* SrCaO4 in P2/c: LDA (remark: doubtful: it includes the strain energy of another functional's geometry) mixing enthalpy with respect to C2/c SrO₂ and C2/c CaO₂ 12.89 meV atom⁻¹